First-principles data

compound & space group & functional & result \\
\hline
Mn1 Pd10 & C2/m & DFT-r2SCAN & C11 267 GPa; C12 153 GPa; C13 110 GPa; C22 225 GPa; C23 151 GPa; C33 268 GPa \\
Au1 Pt2 Sr3 & Cmmm & DFT-r2SCAN & C44 23.9 GPa; C55 22.7 GPa; C66 25.7 GPa \\
Au1 In2 La3 Mg1 Pt2 & Amm2 & DFT-r2SCAN & C11 116 GPa; C12 74.0 GPa; C13 75.6 GPa; C22 118 GPa; C23 51.5 GPa; C33 110 GPa \\
ordered Cs₀.₅Rb₂.₅Bi & P3m1 & r2SCAN+rVV10 & C11 20.1 GPa; C12 9.3 GPa; C13 3.5 GPa; C33 23.2 GPa; C44 3.5 GPa; C14 0.1 GPa \\
VNCl4 & P-1 & r2SCAN+U+rVV10 & C24 -0.5 GPa; C25 -2.4 GPa; C26 7.1 GPa; C34 1.0 GPa; C35 -1.2 GPa; C36 -0.6 GPa \\
Ag1 Au4 Ca1 & F4̄3m & DFT-r2SCAN & C11 137 GPa; C12 94.6 GPa; C44 38.0 GPa \\
Ge3 Ni1 Zr3 & C2/m & DFT-r2SCAN & C46 2.3 GPa \\
Co2 Cu1 Zr2 & Immm & DFT-r2SCAN & C44 21.1 GPa; C55 47.0 GPa; C66 49.4 GPa \\
Mn3Sn2 & R-3m & DFT-r2SCAN & C11 113 GPa; C12 16.9 GPa; C13 16.8 GPa; C33 103 GPa; C44 45.5 GPa; C14 -6.3 GPa \\
MnPt6Al & P4/mmm & DFT-r2SCAN & C11 317 GPa; C12 194 GPa; C13 195 GPa; C33 322 GPa; C44 109 GPa; C66 107 GPa \\
Sc3Sb2Se & Immm & DFT-r2SCAN & C11 131 GPa; C12 26.1 GPa; C13 64.3 GPa; C22 172 GPa; C23 24.8 GPa; C33 137 GPa \\
C18H36La2O18S6 & P-1 & r2SCAN+rVV10 & C45 -2.1 GPa; C46 -1.0 GPa; C56 -1.0 GPa \\